First-principles data

Within r2SCAN ΔSCF on r2SCAN+rVV10 geometries, an O atom (bonded to C and Si, and to Ru of the surface) of intact adsorbed Si(OEt)4 on pristine RuAl (110) facet (coverage 1.00 per nm²) (remark: not checked against measurements; at best metastable, as a reacted form is lower) is found to have a core-level O 1s binding-energy shift (relative to O bonded to C and Si in gaseous Si(OEt)4, after adding the adsorbate-free surface's work function) of -0.88 eV, an initial-state part of the O 1s shift (relative to O bonded to C and Si in gaseous Si(OEt)4, after adding the adsorbate-free surface's work function) of 1.68 eV and a final-state (screening) part of the O 1s shift (relative to O bonded to C and Si in gaseous Si(OEt)4, after adding the adsorbate-free surface's work function) of -2.56 eV.